Calculated properties

ordered PtS<sub>0.5</sub>Te<sub>0.5</sub>, ultrathin sheet | PET-OMat-S (machine-learned potential) | lowest optical phonon at the zone centre (negative if imaginary) 96.64 cm⁻¹